First-principles data

| Compound | Symmetry | System | Method | Work function Φ [eV] |
|---|---|---|---|---|
| orthorhombic NiPt5 | Cmmm | (010) surface plane, terminated by 2 Pt, with NiPt beneath | r2SCAN meta-GGA | 5.58 |
| tetragonal BaAg2BiP | P4/nmm | (001) surface plane, terminated by half a plane of Bi, with Ag beneath | r2SCAN+rVV10 | 3.99 |